First-principles data

1. nickel zirconium germanide Ni2ZrGe2 (space group I4/mmm), (100) surface plane, 3.8-Å-thick slab: DFT (r2SCAN) surface energy σ 1.8 J/m2
2. BaPd2Au intermetallic (space group R-3m), (11-20) surface plane, 6.9-Å-thick slab: SCAN+rVV10 (remark: doubtful: it includes the strain energy of another functional's geometry) surface energy σ 1.1 J/m2
3. scandium nickel aluminum silicide Sc3NiAl3Si2 (space group P-62m), (10-10) surface plane, 11.3-Å-thick slab: DFT-PBEsol surface energy σ 1.5 J/m2
4. U2Pt2In intermetallic (space group P4/mbm), (100) surface plane, 11.5-Å-thick slab: PET-OMat-S (machine-learned potential) (remark: not the ground state) surface energy σ 1.4 J/m2
5. Pt2Si3 (space group P63/mmc), (10-10) surface, 10.1 Å film: DFT (LDA) (remark: doubtful: it includes the strain energy of another functional's geometry) surface energy σ 2.1 J/m2
6. Ti6C5 (space group C2/m), (110) surface, 13.1 Å film: DFT-PBEsol surface energy σ 3.0 J/m2
7. WCo5 intermetallic (space group P-62m), (10-10) surface plane, 7.5-Å-thick slab: EAM (force field) surface energy σ 2.1 J/m2
8. PtPb2 (space group I4/mcm), (100) surface, 7.0 Å film: SevenNet-l3i5 (machine-learned potential) surface energy σ 0.3 J/m2
9. AgZnInSe3 (space group Cm), (010) surface, 4.1 Å film: DFT-PBEsol surface energy σ 0.3 J/m2
10. (110) α-PbO2-type SnO2 surface, 11.0-Å-thick slab: BEEF-vdW (remark: doubtful: it includes the strain energy of another functional's geometry) surface energy σ 1.4 J/m2
11. KAcSeTe (space group R3m), (11-20) surface, 7.0 Å film: DFT-PBEsol surface energy σ 0.6 J/m2
12. NiCu3Al3 intermetallic (space group R3m), (11-20) surface plane, 6.7-Å-thick slab: EAM (force field) surface energy σ 1.5 J/m2
13. UGe3 (space group Pm-3m), (111) surface, 9.6 Å film: PBEsol+SOC surface energy σ 1.4 J/m2
14. VCrFe2 (space group F-43m), (110) surface, 4.0 Å film: AM05 (remark: doubtful: it includes the strain energy of another functional's geometry) surface energy σ 3.1 J/m2
15. ZrPtSi (space group P63mc), (10-10) surface, 14.6 Å film: PET-MAD-S 1.6 (machine-learned potential) surface energy σ 2.2 J/m2
16. calcium lanthanum nitride CaLa4N4 (space group I4/m), (001) surface plane, 5.3-Å-thick slab: r2SCAN+SOC (remark: doubtful: it includes the strain energy of another functional's geometry) surface energy σ 0.4 J/m2